crystal	symmetry	method	formation enthalpy [eV/atom]	experiment
barium perchlorate	C2/m	r2SCAN meta-GGA	-0.74	Ba(ClO4)2 (phase not stated): formation enthalpy -809.8 kJ/mol (298 K)
Y₂PtTe₃	P3m1	DFT (PBE)	-1.23	-
Ba₃PtSn	Pnma	r2SCAN meta-GGA	-0.78	-
LiCuMnS₂	Fdd2	r2SCAN meta-GGA	-0.94	-
Ga(OH)F2	P1	r²SCAN+rVV10	-2.27	-
La₄Yb₃Rh₄Te₅	R-3m	DFT (PBE)	-1.22	-
sodium tetrafluoroferrate	R-3	r2SCAN meta-GGA	-2.75	-
FeCo₂Ir₂	R-3m	r2SCAN meta-GGA	0.02	-
Na13Zn4As3	R3m	DFT (PBE)	-0.21	-
GaVCl₃	Cmcm	r²SCAN+U+rVV10	-1.21	-
strontium hexafluoroplumbate	P4₂/mcm	r2SCAN meta-GGA	-2.93	-
KMg₂AlS₄	I-42m	r2SCAN meta-GGA	-1.50	-
Ag2BiNbO6	R3	r2SCAN meta-GGA	-1.33	-
NaLiBeF4	P-3m1	r2SCAN meta-GGA	-3.22	-
PbSnS2	P21/m	r2SCAN meta-GGA	-0.56	-
Ti₃O₄	I4/mmm	DFT (PBE)	-2.76	-
CH₃NCl₅	P-3m1	r²SCAN+D4	-0.31	-
BaMgBeF6	F-43m	r2SCAN meta-GGA	-3.69	-
Cu₂PdBr₄	P4/mcc	r²SCAN+rVV10	-0.34	-
Mn2CoAs2	P21/m	r2SCAN meta-GGA	-0.29	-
Cd₃AsCl₃	Pnma	r²SCAN+rVV10	-0.96	-
CoInO₃	P6₃mc	r²SCAN+U	-1.47	-
CrOF₂	Cc	r²SCAN+rVV10	-2.58	-
Cr₄OS₅	C2	r2SCAN meta-GGA	-1.15	-
Y₆NiGaGe	Immm	r2SCAN meta-GGA	-0.50	-
Fe2Cr3O12	R32	r²SCAN+U	-1.59	-
Th₂RhSi₃	Fmmm	r2SCAN meta-GGA	-1.00	-
Pd₂InBi₂	I4/mmm	r2SCAN meta-GGA	-0.34	-
LiBa₄Bi₃O₁₂	Im-3m	r2SCAN meta-GGA	-2.00	-
ScW(BO₃)₂	R-3	r2SCAN meta-GGA	-2.58	-
SrBi₂	Cmcm	r2SCAN meta-GGA	-0.70	-
LuCuO2	R-3m	r2SCAN meta-GGA	-2.57	-